Computed values

* isolated neutral F–Au atom pair, zero of energy at infinitely separated atoms, lowest electronic state obtained: scalar-relativistic LDA (remark: not checked against measurements) pair potential V(r) at r = 0.6 Å 581.1 eV, pair potential V(r) at r = 0.7 Å 330.3 eV, pair potential V(r) at r = 0.8 Å 194.7 eV, pair potential V(r) at r = 0.9 Å 116.6 eV, pair potential V(r) at r = 1 Å 69.19 eV, pair potential V(r) at r = 1.1 Å 39.76 eV